Calculated properties

Within r²SCAN, a Sb-on-Te substitution (SbTe) (site 2 of 4) in rhombohedral HgZn5Te6 (space group R3) (substituted fraction x = 1/12) is found to have a substitution energy of 1.6 eV.

Mg substituting for Al in B2 IrAl (space group Pm-3m) (1 in 16) was studied in OFR2, where its substitution energy equals 0.2 eV.

Br substituting for S in Ag2HgGeSTe3 (space group Cm) (1 in 4) was studied in HSE (remark: doubtful: it includes the strain energy of another functional's geometry), where its substitution energy equals 0.3 eV.

A Se-on-Te substitution (SeTe) (4-fold site) in monoclinic MoSn3S4Te4 (space group Cm) (substituted fraction x = 1/8) was studied in GGA-PBEsol, where its substitution energy equals -0.4 eV.